Calculated properties

| formula | system | method | remark | result |
|---|---|---|---|---|
| bare TiN(100) | reaction TiBr4 → TiBr3* + Br* at a full inhibitor layer of aniline (bound by aniline → C6H6N* + ½ H2; 4.5 per nm²), less one molecule per cell,, 1.78 nm² cell | rev-vdW-DF2//r²SCAN+rVV10 | not checked against measurements; from a constrained structure, not a true saddle; the top may be a constrained point on the way into the layer | TS energy relative to separated reactants 0.01 eV; shift of the transition-state energy by the inhibitor, inhibited less uninhibited surface, each at its best site 2.81 eV |
| W(110), with half a layer of O in threefold hollows (2×1) | reaction Hf(NMe2)4 → C8H23HfN4* + H* (by C-H scission, on the surface's metal atoms; Hf(NMe2)4 = tetrakis(dimethylamido)hafnium) at a full inhibitor layer of (dimethylamino)trimethylsilane (bound by SiMe3(NMe2) → SiC3H9* + C2H6N*; 1.2 per nm²), 1.70 nm² cell | r²SCAN+rVV10 | - | Bader charge of the reacting W atom at the transition state 0.54 e; Bader charge of the reacting C atom at the transition state 0.58 e; Bader charge of the reacting H atom at the transition state -0.35 e |
| clean (110) surface of molybdenum | MoF6 adsorbed on a full inhibitor layer of acetic acid (bound by AcOH → C2H3O* + O* + ½ H2; 3.9 per nm²), in-plane cell area 1.54 nm², pressure of the gas 10 Pa | transition-state theory on optB88-vdW//r²SCAN+rVV10 | not checked against measurements; the adsorbed precursor is ionized, so this holds only at about one per cell; with estimated vibrations | lg θeq for molecular adsorption at 400 °C, with no reactions considered -3.3 |
| OH-terminated amorphous HfO2 (6.7 OH nm⁻²) | tetrakis(dimethylamido)hafnium adsorbed on a full inhibitor layer of octylphosphonic acid (bound by OctPO3H2 + OH* → PC8H17O3* + H* + H2O; 5.0 per nm²), in-plane cell area 1.19 nm², pressure of the gas 10 Pa | transition-state theory on r²SCAN+rVV10 | not checked against measurements; one patch of a glass that a learned potential made; the reference layer relaxed to a lower form; with estimated vibrations | lg θeq for molecular adsorption at 250 °C, with no reactions considered -10.4 |
| methylated amorphous SiO2 (a model of SiOCH), with 2.8 Si-CH3 and 1.4 OH per nm², carrying the product of O-H* + CoCp2 → O-Co(C5H5)* + CpH | reaction Co(C5H5)* + H2 → CoH* + CpH, 1.45 nm² cell, gas at 10 Pa | transition-state theory on optB88-vdW//r²SCAN+rVV10 | not checked against measurements; one patch of a glass that a learned potential made; the precursor's own reaction is doubtful; the slab may have a lower form | Arrhenius-form activation energy for release of the gaseous product from the surface at 250 °C 2.01 eV; log10 of the first-order rate constant for desorption of the gaseous product in s⁻¹ at 250 °C -1.1 |
| clean (111) surface of copper | reaction [C6H5FN]* + HfCl4 → Cl* + [C6H5FN]HfCl3 at a full inhibitor layer of FC6H4NH2 (bound by FC6H4NH2 → C6H5NF* + ½ H2; 5.4 per nm²), in-plane cell area 1.48 nm², pressure of the gas 10 Pa | transition-state theory on r²SCAN+rVV10 | not checked against measurements; a surface atom is drawn up, over an unknown barrier; no saddle was found; the products lie above the transition state; with estimated vibrations | log10 of the net rate per site in s⁻¹ at 150 °C, for this reaction in the absence of competing ones -21.2; log10 of the net rate per site in s⁻¹ at 250 °C, for this reaction in the absence of competing ones -16.1; log10 of the net rate per site in s⁻¹ at 350 °C, for this reaction in the absence of competing ones -12.6 |
| amorphous Si3N4, surface groups: 4.3 NH2/nm² + 4.3 NH/nm² | reaction N-H* + Si(NCO)4 → N-Si(NCO)3* + HNCO, in-plane cell area 1.16 nm², pressure of the gas 10 Pa | transition-state theory on rev-vdW-DF2//r²SCAN+rVV10 | this method missed its lab check on sticking probabilities; its edge-sharing tetrahedra may be unusually reactive; one patch of a glass that a learned potential made; the slab has a lower form | log10 of the net rate per site in s⁻¹ at 150 °C, for this reaction in the absence of competing ones -0.4; log10 of the net rate per site in s⁻¹ at 250 °C, for this reaction in the absence of competing ones -1.1; log10 of the net rate per site in s⁻¹ at 350 °C, for this reaction in the absence of competing ones -1.6; log10 of the net rate per site in s⁻¹ at 450 °C, for this reaction in the absence of competing ones -2.0 |
| clean (0001) surface of ruthenium | tris(acetylacetonato)ruthenium adsorbed on a full inhibitor layer of aniline (bound by aniline → C6H6N* + ½ H2; 1.9 per nm²), in-plane cell area 1.57 nm², pressure of the gas 10 Pa | transition-state theory on rev-vdW-DF2//r²SCAN+rVV10 | not checked against measurements; it binds more strongly between the inhibitors; rates may be too high at low temperature; with estimated vibrations | lg θeq for molecular adsorption at 250 °C, with no reactions considered -8.1 |
| H-passivated 4H-SiC(0001) with one H atom per top-layer Si | reaction Si-H* + Ru(PhEt)(Et-chd) → Si-Ru(PhEt)(Et-chd·H)* (Ru(PhEt)(Et-chd) = (1-ethyl-1,4-cyclohexadiene)(ethylbenzene)ruthenium), in-plane cell area 0.98 nm², pressure of the gas 10 Pa | transition-state theory on HSE06-D3(BJ)//r²SCAN+rVV10 | r2SCAN+rVV10 missed its lab check on sticking probabilities; a lower path may exist; crowded by its periodic images; its electronic state is in doubt; on the hexagonally stacked one of this polytype's two terraces; the path was followed in a higher electronic state; the saddle may be that of another motion; with estimated vibrations | log10 of the forward rate constant from the adsorbed state (s⁻¹) at 250 °C -16.7 |
| OH-terminated amorphous TiO2 (4.1 OH nm⁻²) | reaction Ru(acac)2(CO)2 → RuC12H14O6* (in which its C bonds to the surface's O; Ru(acac)2(CO)2 = bis(acetylacetonato)dicarbonylruthenium), in-plane cell area 1.46 nm², pressure of the gas 10 Pa | transition-state theory on HSE06-D3(BJ)//r²SCAN+rVV10 | r2SCAN+rVV10 missed its lab check on sticking probabilities; a lower, reacted state exists; one patch of a glass that a learned potential made; the product can fall back, so it assumes a further step that takes 1 s; with estimated vibrations | log10 of the net rate per site in s⁻¹ at 150 °C, for this reaction in the absence of competing ones -9.9; log10 of the net rate per site in s⁻¹ at 250 °C, for this reaction in the absence of competing ones -11.1; log10 of the net rate per site in s⁻¹ at 350 °C, for this reaction in the absence of competing ones -12.1; log10 of the net rate per site in s⁻¹ at 450 °C, for this reaction in the absence of competing ones -12.9 |
| amorphous MoO3 with an OH density of 4.1 nm⁻², as a model of native Mo oxide | reaction [C2H5O]* + Ru(tmm)(CO)3 → [C2H5O]Ru(tmm)(CO)2* + CO (Ru(tmm)(CO)3 = tricarbonyl(trimethylenemethane)ruthenium) at a full inhibitor layer of ethanol (bound by EtOH + OH* → C2H5O* + H2O; 3.4 per nm²), in-plane cell area 1.46 nm² | r²SCAN+rVV10 | not checked against measurements; a structure isn't fully relaxed; one patch of a glass that a learned potential made | ΔEr for forming the adsorbed products from the non-interacting reactants 1.14 eV |
| amorphous Al2O3 with an OH density of 7.2 per nm², holding the product of O-H* + MoOF4 → O-MoOF3* + HF | reaction MoOF3* + H2 → MoHF3(OH)*, in-plane cell area 1.11 nm² | r²SCAN+rVV10 | one patch of a glass that a learned potential made; the slab has a lower form | r(H–O) for the bond formed, product structure 0.98 Å; r(Mo–H) for the bond formed, product structure 1.68 Å |
| distorted cubic TaN(100), bare | HfCl4 adsorbed on a full inhibitor layer of ethanol (bound by EtOH → C2H5O* + ½ H2; 7.8 per nm²), less one molecule per cell,, in-plane cell area 1.54 nm² | rev-vdW-DF2//r²SCAN+rVV10 | not checked against measurements; its electronic state is in doubt; the adsorbed precursor has a lower state, perhaps behind a barrier; the ideal slab's distortion is peculiar to this cell | molecular adsorption energy (negative if bound) -0.33 eV |